First-principles data

According to DFT-PBEsol, the (010) surface of Ca5As4P4 (C2/m) (18.1 Å film) has a theoretical band gap of 1.01 eV.